Computed values

NaPSSe2 (Immm) by PET-OMAD-S (machine-learned potential) → volume 25.6 Å^3/atom
RuIn3 (P4_2/mnm) by PBEsol → calculated smallest direct gap 0.596 eV